According to RPBE//rev-vdW-DF2, the surface reaction HCOOH* → HCO* + OH* on the (0001) facet of Ru precovered with 0.6 p-cymene nm⁻² (1.59 nm² cell, cymene: p-cymene) (remark: the clean surface's cell may differ in width) has a coverage-induced shift of the transition-state energy from its clean-surface value, both relative to the gas phase of 0.14 eV.
At the r2SCAN ΔSCF on r2SCAN+rVV10 geometries level, a C atom (in C9H24HfN3; bonded to 2 H, N and C; one of 3 alike) of the adsorbed product of the step O-H* + Hf(NEtMe)4 → O-Hf(NEtMe)3* + HNEtMe on hydroxylated hexagonal La2O3(0001), with 10.0 OH per nm² (coverage 0.83 per nm²) (remark: not checked against measurements; one of several forms of this termination; the surface is metastable, as it has a lower form; the product may have lower forms) shows a C 1s initial-state shift vs. C bonded to 2 H, N and C in gas-phase Hf(NEtMe)4 of -0.46 eV.
At the rev-vdW-DF2 level, the elementary step CCCHCHO* + * → CCCHCO* + H* on Rh(100) shows a transition-state C–H bond length for the bond being broken of 1.55 angstrom, an abs(ν_imag) at the TS, rigid slab of 749 1/cm, a q_Bader(ads) at the TS of -0.78 e and a ΔZPE‡ (forward) of -0.15 eV.
At the rev-vdW-DF2 level, the band of the twist of CH2 bonded to C and N (mixed with the rock of CH3 bonded to C; the lower in wavenumber of 2 such; one mode per cell) at the reacting site before the step O-SiH2(NEt2)* + H2O → O-SiH2(OH)* + HNEt2 (earlier: SiH2(NEt2)2 binds at O-H and loses NEt2 as HNEt2) on amorphous InGaZnO₄ surface with 6.9 OH groups per nm² (slab model with a cell area of 1.2 nm²) (remark: such values missed their lab check in r2SCAN+rVV10; one small patch, and a learned potential made the glass) shows a harmonic vibrational frequency of 1277 1/cm.
According to PBEsol, S diffusion along the coincidence interface of Cu(111) with N-terminated wurtzite AlN(000-1) (matched at 13:9 surface cells, rotated by 13.9°, AlN strained by -2.2% and -2.2%) (remark: the same calculation in r2SCAN missed its lab check; an idealized interface; the cell's two interfaces act on each other across the thin layer) has an energy of the segregated solute minus that at its most stable site in bulk Cu of -0.68 eV.
At the r2SCAN+rVV10 with PBEsol's Born charges and ε∞ level, rutile TiO₂ codoped with 1 Bi_Ti and 1 Ta_Ti per 16 f.u. (most stable configuration found, fully relaxed cell, P1 symmetry, parent rutile axes a ≤ b, monodomain response at 0 K and fixed strain) (remark: this method missed its lab check; the rutile cell can't hold a distortion that may lower it; functionals disagree on how polar it is; seems to include a switch that may be irreversible; the cell is polar, so this may be a frozen ferroelectric's response; undoped rutile TiO2 comes out much too soft) shows an εr along c between E = −1 and +1 MV/cm of 333, an induced polarization P_ind at E = 1 MV/cm (along c, stiffer polarity) of 24.09 μC/cm², a stored energy density at 1 MV/cm along c (stiffer field polarity) of 10.75 J/cm³, an electric polarisation induced by a 1 MV/cm field in the more polarisable sense of the c axis of 34.65 μC/cm² and an electrostatic energy density stored under a field of 1 MV/cm applied in the softer sense of the c axis of 9.61 J/cm³.
At the DD-RSH-CAM level, Ce_Sr in Aurivillius-phase SrBi₂Ta₂O₉ (Cmc2₁, no. 36) shows a shortest Ce–O bond length, q = +2 of 2.21 angstrom, a displacement of Ce from the lattice site in charge state +2 of 0.13 angstrom, a shortest Ce–O bond length, q = +1 of 2.40 angstrom and a displacement of Ce from the lattice site in charge state +1 of 0.03 angstrom.
According to r2SCAN+rVV10, anatase TiO2 with 4 P for Ti and 1 Ti vacancy in 12 formula units (lowest arrangement found, stress-free, space group P1) (remark: not checked against measurements; the anatase cell is partly reconstructed) has a min(a, b, c) of 3.503 angstrom, a second-longest lattice constant of 3.763 angstrom, a largest unit cell length of 10.321 angstrom, a Vf.u. of 33.94 Å^3 and a maximum atomic displacement from ideal positions of 1.81 angstrom.
At the r2SCAN level, interstitial Na at the perfect screw dislocation in Ge (Fd3̄m, no. 227) (Burgers vector 1/2⟨110⟩, line along ⟨110⟩, core structure: glide set, reconstructed with a double period, one defect per 16.1 Å of line) shows a dNN(Na) at the dislocation core, q = +1 of 2.85 angstrom, a Löwdin Q(Na), core site, charge state +1 of 0.75 e, a distance from the dislocation core center to the most stable site, q = +1 of 1.5 angstrom and a Voronoi excess volume, before segregation, of its most favourable core site at charge +1 of 5.4 %.
At the HSE06 level, a Sn_Hf-Mg_Hf pair in m-HfO₂ (charge -1, spin 1/2, about C1 symmetry, nucleus: O with 2 Hf at 1.97 to 2.06 Å and 1 Mg at 2.01 Å, 2.77 Å from the atom with the most spin) (remark: this charge is never the stable one) shows an atomic p spin population ρp (PAW sphere) of 0.016 electrons.
According to r2SCAN, a Zn atom (bonded to 4 O; 2.82 Å from the defect) at interstitial H (charge -1; as a hydroxyl; nearest metals Zn at 2.3 Å, Zn at 2.3 Å, Zn at 2.5 Å, Zn at 2.6 Å and Zn at 2.8 Å) in non-crystalline In–Ga–Zn oxide with [In]:[Ga]:[Zn] = 2:1:3 (remark: such values missed their lab check; a learned potential made the glass; metals trap two of the electrons, and in HSE06 such forms are almost never as stable as charge +1; includes a lasting rearrangement of the glass) has a ⁶⁷Zn quadrupolar coupling constant C_Q of 23.4 MHz and a quadrupole asymmetry parameter η of 0.27.
According to RPBE//rev-vdW-DF2, CH₃(ads) → CH₂(ads) + H(ads) on Ti₅Si₃(0001) with mixed Si/Ti termination (remark: the program warned about an electronic state) has an activation barrier relative to the adsorbed reactant of 1.13 eV.